Calculated properties

Task: estimate the Boltzmann equation in r2SCAN+rVV10 result for ZnAlAsSe in R3m (temperature: 300, grain: 20).
Answer: mean lattice thermal conductivity at 300 K by the Boltzmann equation in r2SCAN 18.94 W/(m K), lattice thermal conductivity in its worst direction at 300 K by the Boltzmann equation in r2SCAN 16.57 W/(m K), ratio of the best direction's lattice thermal conductivity to the worst's at 300 K by the Boltzmann equation in r2SCAN 1.21, mean width of the phonons, as a share of their frequency, at 300 K by the Boltzmann equation in r2SCAN 0.63 %, share of the lattice thermal conductivity that is tunnelling between modes at 300 K by the Boltzmann equation in r2SCAN 0.33 % and mean lattice thermal conductivity in r2SCAN with dispersion forces at 300 K in grains of 20 nm 4.55 W/(m K)

Q: What does Boltzmann equation in r2SCAN give for cristobalite-like boron orthophosphate (temperature: 300)?
A: The mean lattice thermal conductivity at 300 K by the Boltzmann equation in r2SCAN is 54.66 W/(m K), the lattice thermal conductivity in r2SCAN at 300 K in the worst direction is 49.1 W/(m K), the ratio of the best direction's lattice thermal conductivity to the worst's at 300 K by the Boltzmann equation in r2SCAN is 1.17, the mean width of the phonons, as a share of their frequency, at 300 K by the Boltzmann equation in r2SCAN is 0.60 % and the share of the lattice thermal conductivity that is tunnelling between modes at 300 K by the Boltzmann equation in r2SCAN is 0.00 %.